Simulation summary

Within PBE, TaWCo$_4$ (#216) (spins alternating (001) planes) (remark: doubtful) is found to have a net magnetic moment μ of 0.00 Bohr magnetons per atom.
TiCuAl$_2$ (#160) was studied in EAM (force field) (remark: without LO-TO splitting), where its top zone-centre optical mode equals 292 cm-1.